DFT results

HSE06 with spin–orbit coupling gives the interface of Mg0.5Hg0.5S with GaSb0.375P0.625 on a (110) GaAs substrate a calculated energy gap of GaSb0.375P0.625 of 1.362 eV.

HSE06 with spin–orbit coupling gives the interface of In0.0625Al0.25Ga0.6875N with Al0.6875In0.3125N on a (0001) GaN substrate (remark: the electron barrier from the first layer into the second missed its lab check) a calculated energy gap of Al0.6875In0.3125N of 3.204 eV.